Simulation summary

[PET-MAD, by classical dynamics] Na6O(SO3)(SO4) (R3m), element: Na, temperature: 800, vacancies: 2 (remark: an upper limit): log10 Na self-diffusivity (or upper limit) in MD simulations with a universal machine-learned force field at T = 800 K and 2% Na-site vacancy concentration = -6.21 cm²/s, base-10 logarithm of the sodium ion conductivity (or its upper limit) at 800 K with 2% vacancies on the sodium sublattice from molecular dynamics using a universal machine-learning potential = -2.17 S/cm